{"compound": "O3SiZn", "space_group": "R32", "system": "neutral Zn-site vacancy (V_Zn), relative to the pure elements, supercell of 40 atoms", "method": "MACE-MPA-0+D3(BJ) (machine-learned potential)", "formation enthalpy [eV]": 3.73}